transition-state theory on optB88-vdW//r²SCAN+rVV10 (no better than guessing on published processes) gives the initial uptake of WCl5 after the inhibitor aniline (100 Pa; a layer with a one-molecule gap in each cell wherever it stays) on bare TiN(100) vs. a-SiO2, σ(OH) = 4.1 nm⁻² (precursor pressure of 10 Pa) (remark: r2SCAN+rVV10 missed its lab check on sticking probabilities; first steps on ideal surfaces, not a film's selectivity; one patch of a glass that a learned potential made; the slab has a lower form; this approach missed its lab check on selectivity; uptake on TiN(100) is rough) a log10 of the uptake rate on TiN(100) over that on SiO2 (250 °C) of 0.1, a log10 of the uptake rate on TiN(100) over that on SiO2 (400 °C) of 0.7 and a log10 of the uptake rate on TiN(100) over that on SiO2 (550 °C) of 1.2.